Simulation summary

karrooite (MgTi<sub>2</sub>O<sub>5</sub>) (Cmcm, #63) by DFT (r2SCAN) => calculated least direct gap 3.30 eV; vs observed: band gap 3.4 eV (pseudobrookite)
CrMoSe<sub>4</sub> (Pm, #6) by r2SCAN+rVV10 => calculated least direct gap 0.78 eV
NaInBr<sub>2</sub> (I4<sub>1</sub>/amd, #141) by HSE06+D3 => calculated least direct gap 2.25 eV, calculated band gap with spin-orbit coupling 2.21 eV, density 4.05 g/cm³, energy above competing phases 70 meV/atom
HfTaCoNiSi2 (R3m) by hybrid DFT (HSE06) => calculated least direct gap 1.66 eV
NiAs-type MgSe (P6<sub>3</sub>/mmc, #194) by hybrid DFT (HSE06) => calculated least direct gap 3.46 eV, calculated band gap with spin-orbit coupling 3.22 eV; vs observed: MgSe (zinc blende, F-43m): band gap 4.05 eV (300 K); MgSe (zincblende, F-43m): band gap 4.0 eV
cubic K<sub>2</sub>Sn<sub>2</sub>O<sub>3</sub> by hybrid DFT (HSE06) => calculated least direct gap 1.79 eV
GdTa<sub>7</sub>O<sub>19</sub> (P-6c2, #188) by hybrid DFT (HSE06) => calculated least direct gap 4.80 eV
As<sub>2</sub>S<sub>3</sub> (Pnma, #62) by hybrid DFT (HSE06) => calculated least direct gap 1.92 eV; vs observed: As2S3 (phase not stated): smallest direct gap 2.9 eV (single crystal, optical absorption and reflectivity)
Y<sub>2</sub>CS (P6<sub>3</sub>/mmc, #194) by hybrid DFT (HSE06) => calculated least direct gap 0.88 eV, density 4.85 g/cm³, energy above competing phases 13 meV/atom
KHf2SbS6 (C2/m) by hybrid DFT (HSE06) => calculated least direct gap 2.77 eV
Mg<sub>4</sub>CrS<sub>5</sub> (Cc, #9) by hybrid DFT (HSE06) => calculated least direct gap 1.99 eV
GaAsO<sub>4</sub> (Cmmm, #65) by hybrid DFT (HSE06) => calculated least direct gap 2.82 eV
ordered ZnTe<sub>0.5</sub>S<sub>0.5</sub> (I-42d, #122) by r2SCANh => calculated least direct gap 2.59 eV, calculated band gap with spin-orbit coupling 2.46 eV, density 5.09 g/cm³, energy above competing phases 40 meV/atom; vs observed: ZnTe0.5S0.5 (alloy): band gap 2.36 eV
CsInSb<sub>4</sub> (Fdd2, #43) by hybrid DFT (HSE06) => calculated least direct gap 0.78 eV
Ho<sub>6</sub>ReO<sub>12</sub> (R-3, #148) by hybrid DFT (HSE06) (remark: 4f levels left out) => calculated least direct gap 1.64 eV
ThCl2 (P63/mmc) by hybrid DFT (HSE06) => calculated least direct gap 1.36 eV
CsCu3O2 (P-3m1) by hybrid DFT (HSE06) => calculated least direct gap 2.93 eV
Al<sub>9</sub>Sb<sub>7</sub>Te<sub>3</sub> (Imm2, #44) by hybrid DFT (HSE06) => calculated least direct gap 0.36 eV
Rb2PrInCl6 (P21/c) by hybrid DFT (HSE06) (remark: 4f levels left out) => calculated least direct gap 4.15 eV
Mg<sub>2</sub>InSbTe<sub>2</sub> (Pmn2<sub>1</sub>, #31) by hybrid DFT (HSE06) => calculated least direct gap 1.64 eV
PbSe (I4<sub>1</sub>/amd, #141) by hybrid DFT (HSE06) => calculated least direct gap 1.34 eV; vs observed: PbSe (rocksalt, Fm-3m): smallest direct gap 0.29 eV (300 K)
Zn<sub>5</sub>O<sub>8</sub>H<sub>8</sub>Br<sub>6</sub> (P-1, #2) by hybrid DFT (HSE06) => calculated least direct gap 2.43 eV, calculated band gap with spin-orbit coupling 2.34 eV
LT-LiCoO2 by r2SCAN+U => calculated least direct gap 2.98 eV
La<sub>2</sub>(SO<sub>4</sub>)(SeO<sub>3</sub>)<sub>2</sub> (C2/c, #15) by hybrid DFT (HSE06) => calculated least direct gap 5.56 eV
BiScS<sub>3</sub> (Pnma, #62) by r2SCANh => calculated least direct gap 2.75 eV, calculated band gap with spin-orbit coupling 2.11 eV, density 5.18 g/cm³, energy above competing phases 27 meV/atom
GeNb<sub>2</sub>O<sub>6</sub> (C2/c, #15) by hybrid DFT (HSE06) => calculated least direct gap 2.79 eV
Ba3V2S8 (R-3m) by HSEsol => calculated least direct gap 2.34 eV, density 3.93 g/cm³, energy above competing phases 43 meV/atom
La<sub>3</sub>Ge<sub>4</sub>Si<sub>2</sub>N<sub>11</sub> (P4bm, #100) by DFT (r2SCAN) => calculated least direct gap 3.46 eV
Ag<sub>2</sub>Mg<sub>7</sub>Cd<sub>4</sub>I<sub>18</sub>Br<sub>6</sub> (P312, #149) by hybrid DFT (HSE06) => calculated least direct gap 3.58 eV
GeSb4SiO7(BO3)2 (P1) by hybrid DFT (HSE06) => calculated least direct gap 5.17 eV, calculated band gap with spin-orbit coupling 5.09 eV, density 2.91 g/cm³, energy above competing phases 60 meV/atom
Ca<sub>3</sub>PbSe<sub>4</sub> (Pm-3m, #221) by hybrid DFT (HSE06) => calculated least direct gap 1.43 eV
BeCN2 (Cmc21) by hybrid DFT (HSE06) => calculated least direct gap 3.48 eV